Calculated properties

PBE+U run on In2Ni2O5 (Cmc21) finished: magnetic moment per atom = 0.44 μB per atom
DFT (r2SCAN) run on Li4GeCO6 (C2), at 8 GPa finished: (V − V_0)/V_0 = -9.652 %
DFT (PBEsol) run on ordered Sc0.5Ga0.5N (R-3m) finished: formation energy = -1.10 eV per atom
PW91 run on CaHf2O6Pb (P4/mmm) (remark: doubtful) finished: m_e* = 0.71 mₑ
PBE+D3 run on BaCaMg4P4 (P2/m), +3% biaxial strain in the (100) plane finished: m_e* = 0.34 mₑ
DFT (PBEsol) run on Ag2Ga2SeTe3 (Pmm2), at p = 4.5 GPa finished: lattice parameter a = 3.904 Å, b = 5.568 Å, unit-cell parameter c = 7.928 Å, calculated density = 7.870 g/cm^3, avg. NN distance r_NN = 2.733 Å, avg. NN distance at the Ag site (6 neighbors) = 2.807 Å
DFT (LDA) run on Mo4W3 (R3m) (remark: doubtful: it includes the strain energy of another functional's geometry) finished: formation energy = 0.40 eV per atom
hybrid DFT (HSE06) run on ilmenite CdO3Sn (R-3) finished: calculated energy gap = 2.74 eV; vs experimental value: band gap 3.07 eV (ilmenite)